Calculated properties

| formula | system | method | remark | ¹⁷O quadrupole coupling C_Q (eQV_zz/h) [MHz] |
|---|---|---|---|---|
| amorphous InGaZnO₄ generated with a cooling rate of 3 K/ps | O atom (bonded to 3 In and 1 Zn; 3.54 Å from the defect) at an O vacancy holding one H (charge -1; as H on metal; the missing O was bonded to 2 In and 1 Ga; nearest metals Ga at 1.7 Å, In at 1.8 Å, In at 2.2 Å, Ga at 3.3 Å and Zn at 3.5 Å) | LAK on r2SCAN geometries | such values missed their lab check; a learned potential made the glass; it may ionize in a larger cell; metals trap two of the electrons, and in HSE06 such forms are almost never as stable as charge +1 | -2.51 |